compound & system & functional & remark & shortest Hf–O bond [Å] & longest Hf-O bond distance [Å] & interatomic distance of the Hf-F bond (substrate to adsorbate) [Å] \\
\hline
a-HfO$_{2}$ (6.7 OH/nm²) & surface Hf atom (bonded to 6 O, and to F of the adsorbate; 3.1 Å below the adsorbate-free surface's top heavy atom) beside reacted CF2 (turned into CHF2 (with H from the slab, on Hf and O)), coverage 0.84 × 10¹⁴ cm⁻² & r2SCAN+rVV10 & one small patch, and a learned potential made the glass; other products may be lower & 2.04 & 2.21 & 2.46 \\